We ran CCSD(T)//ωB97X-D3(BJ) on gaseous CFI3 (name: fluorotriiodomethane) (remark: not checked against measurements) and found that its adiabatic IP (cation undergoes rearrangement) is 9.20 eV, its vertical EA is 1.17 eV, its adiabatic electron affinity is 1.95 eV and its negative-ion vertical detachment energy is 2.21 eV.